amorphous InGaZnO4 generated with a cooling rate of 3 K/ps, O atom (bonded to 1 In, 1 Ga and 1 Zn; 3.11 Å from the defect) at interstitial H (charge +1; as a hydroxyl; nearest metals Zn at 2.4 Å, In at 2.6 Å, In at 2.7 Å, Zn at 2.9 Å and Zn at 3.0 Å) by LAK on r2SCAN geometries (remark: such values missed their lab check; a learned potential made the glass) => C_Q(¹⁷O) 3.78 MHz